Simulation summary

| crystal | symmetry | system | theory | remark | result |
|---|---|---|---|---|---|
| gas-phase dissociative electron attachment e⁻ + Mo(NtBu)(NMe2)2 → Mo(NMe2)2 + NtBu⁻ | - | - | PBE0-D3(BJ)//ωB97X-D3(BJ) | not checked against measurements; the double hybrid and the other functionals disagree; a ground state's spin is unsure | thermochemical threshold at 0 K 4.14 eV |
| wurtzite AlN | P63mc | vacancy of Al next to interstitial H, charge 0, spin 1, about Cs symmetry | PBEsol on HSE06 geometries | - | summed spin population Σρ(Al) 0.04 electrons; summed spin population Σρ(H) 0.01 electrons; summed spin population Σρ(N) 1.94 electrons |
| amorphous In-Zn oxide (In:Zn = 1:3) | - | O atom (bonded to 1 In and 4 Zn; 3.68 Å from the defect) at interstitial H (charge +1; as a hydroxyl; nearest metals Zn at 2.2 Å, Zn at 2.3 Å, In at 2.7 Å, In at 2.8 Å and Zn at 2.9 Å) | r2SCAN | such values missed their lab check; a learned potential made the glass | ¹⁷O quadrupolar coupling constant C_Q -1.92 MHz; quadrupolar asymmetry 0.55 |
| non-crystalline In-Ga oxide of metal composition In:Ga = 2:1 | - | O atom (bonded to 2 In and 1 Ga; 3.31 Å from the defect) at interstitial H (charge -1; as a hydroxyl; nearest metals Ga at 2.4 Å, In at 2.4 Å, Ga at 2.4 Å, In at 2.7 Å and Ga at 2.7 Å) | HSE06 on r2SCAN geometries | such values missed their lab check; a learned potential made the glass; the structure isn't a minimum in HSE06; metals trap two of the electrons, and in HSE06 such forms are almost never as stable as charge +1 | ¹⁷O quadrupolar coupling constant C_Q 3.56 MHz |
| clean AlAs (110) | - | reaction P (adatom) + As (top layer) → P (top layer) + As (adatom) (an adatom's exchange into the top layer), surface cell area 1.36 nm² | transition-state theory on HSE06-D3(BJ)//r2SCAN+rVV10 | not checked against measurements; a lower path may exist | log10[k(400 °C)/s⁻¹] 7.5; log10[k(550 °C)/s⁻¹] 8.5; log10[k(700 °C)/s⁻¹] 9.1 |
| single Cu adatom on a pseudomorphic Cu monolayer on Mo(110) | - | - | RPBE | the same calculation in r2SCAN+rVV10 missed its lab check on metal adatoms; it's partly embedded in the top layer; the added element's arrangement is assumed | atomic adsorption energy with respect to the isolated atom (negative means binding) -2.485 eV |
| gas-phase dissociative ionization e⁻ + SnMe2(tBu) → SnMe(tBu)⁺ + CH3 + 2 e⁻ | - | - | B2GP-PLYP-D3(BJ)//ωB97X-D3(BJ) | not checked against measurements | thermochemical threshold at 0 K 8.78 eV |
| H atom transfer from adsorbed SiH₂Cl₂ to the Si-terminated TaSi₂(101̄2) surface, leaving SiHCl₂* | - | - | r2SCAN+rVV10//rev-vdW-DF2 | the same calculation in rev-vdW-DF2 missed its lab check | E_a from the adsorbed reactant 0.06 eV; E_TS relative to the gas-phase reactant -0.85 eV |